Q: What does PBEsol (partly with r²SCAN force constants) + T-matrix and Boltzmann transport give for interstitial As in 4H-SiC (space group P63mc) (4H polytype, neutral, 1 unpaired electron, 1e20 defects/cm³) (remark: the same calculation in r2SCAN missed its lab check; leaves out scattering by the defect's spin or reorientation; from a small supercell, whose images affect the defect strongly; rough, as a distortion around the defect is nearly unstable)?
A: The mean defect-induced phonon scattering rate at 2 THz is 1.7 ns⁻¹, the mean defect-induced phonon scattering rate at 3 THz is 15 ns⁻¹, the mean defect-induced phonon scattering rate at 4 THz is 210 ns⁻¹, the mean defect-induced phonon scattering rate at 6 THz is 260 ns⁻¹, the mean defect-induced phonon scattering rate at 8 THz is 200 ns⁻¹ and the mean defect-induced phonon scattering rate at 12 THz is 150 ns⁻¹.